DFT results

| Crystal | Symmetry | System | Theory | Remark | Os-189 anisotropic HFCC b (A∥ = a + 2b) [MHz] |
|---|---|---|---|---|---|
| wurtzite GaN | P6_3mc | substitutional Os on the Ga site (Os_Ga), charge 0, spin 1/2, about Cs symmetry, nucleus: Os with 4 N at 1.98 to 2.07 Å, part of the defect and with the most spin | PBEsol on HSE06 geometries | transition-metal guests' couplings missed their lab check; the orbital term is left out, and may be large; the isotropic part lacks core polarization | 84.6 |
| bixbyite In2O3 | Ia-3 | substitutional Os on the In site (Os_In), charge +2, spin 3/2, on the In site with 6 O at a mean 2.18 Å, about S6 symmetry, nucleus: Os with 6 O at 1.97 to 1.98 Å, part of the defect and with the most spin | PBEsol on HSE06 geometries | transition-metal guests' couplings missed their lab check; the orbital term is left out, and may be large; the isotropic part lacks core polarization | 3.04 |